Calculated properties

formula  space group  case  functional  remark  result
monoclinic HfO2  P21/c  W on Hf's site next to interstitial H, net spin 0 μB at charge +3 and 1 μB at charge +2  HISS  the pair isn't bound at some charges; the host also self-traps holes; such values missed their lab check  vertical luminescence energy for valence-band hole capture, initial defect charge +2 1.97 eV; E<sub>opt</sub> (vertical), hole photoionization to the valence band from charge +3 3.96 eV
beta-Ga2O3  C2/m  Re on Ga's site, on the Ga site with 6 O neighbours at a mean 2.00 Å, net spin 2 μB at charge +2 and 3 μB at charge +1  HSE06 hybrid DFT  the host also self-traps holes; such energies were too low in their lab check  vertical luminescence energy for valence-band hole capture, initial defect charge +1 0.82 eV; E<sub>opt</sub> (vertical), hole photoionization to the valence band from charge +2 2.80 eV
monoclinic ZrO<sub>2</sub>  -  vanadium on the zirconium site, total magnetic moment 1 μB for q = 0 and 2 μB for q = -1  HSE06 hybrid DFT  the host also self-traps holes; such energies were too low in their lab check  vertical luminescence energy for valence-band hole capture, initial defect charge -1 1.38 eV; E<sub>opt</sub> (vertical), hole photoionization to the valence band from charge 0 3.97 eV
alpha-Al2O3  R-3c  interstitial N, net spin 1 μB at charge +2 and 2 μB at charge +1  DD-r2SCAN  the same atoms are lower as another defect; a lower electronic state was found; such values missed their lab check  classical (Franck-Condon) emission energy for radiative electron capture at charge +2 1.03 eV; vertical optical ionization energy, electron to the conduction band, initial charge state +1 9.98 eV; vertical luminescence energy for valence-band hole capture, initial defect charge +1 0.16 eV; E<sub>opt</sub> (vertical), hole photoionization to the valence band from charge +2 9.12 eV